Q: What does r2SCAN meta-GGA give for the (P$_{Si}$ + V$_{N}$) complex in β-Si$_{3}$N$_{4}$ (charge +2, on the N site with 3 Si at 1.73 to 1.74 Å) (remark: the vacancy's electrons may be shared out unevenly)?
A: The Bader atomic charge at a single N site (distance to defect centre: 5.1 Å) is -2.34 e.